DFT results

With revPBE, we obtain for CaCl2 (111) in Fm-3m (film thickness 7.6 Å) (remark: doubtful: it includes the strain energy of another functional's geometry) a surface energy per unit area of -0.01 J m⁻².
With DFT (PBE), we obtain for Ni2Cu3 (10-11) in R-3m (film thickness 4.3 Å) (remark: doubtful: it includes the strain energy of another functional's geometry) a surface energy per unit area of 1.91 J m⁻².